Simulation summary

[DFT (r2SCAN)] orthorhombic ReCu3As2Se2 [#35]: net spin moment = 0.00 μ_B/atom
[DFT (r2SCAN)] cubic Tl2MoO4 [#227]: net spin moment = 0.00 μ_B/atom